DFT results

compound	space group	method	result
BaMg$_2$Se$_3$	Immm	r2SCAN+rVV10	⟨V$_{Bader}$⟩(Ba) 27.8 Å3; ⟨V$_{Bader}$⟩(Mg) 6.3 Å3; ⟨V$_{Bader}$⟩(Se) 38.7 Å3
FePd$_4$Cu	Cmmm	r2SCAN meta-GGA	magnetic moment 0.75 μ_B/atom
NiIrSn2	Pnnm	r2SCAN meta-GGA	interband ε$_2$ at 0.5 eV 75; interband ε$_2$ at 0.75 eV 31; interband ε$_2$ at 1 eV 27; interband ε$_2$ at 1.25 eV 23; interband ε$_2$ at 1.5 eV 20; interband ε$_2$ at 2 eV 13
CrPt$_5$Sb	P4/mmm	r2SCAN meta-GGA	ε′(633 nm) -2.8; dielectric loss factor ε″ at 633 nm wavelength 33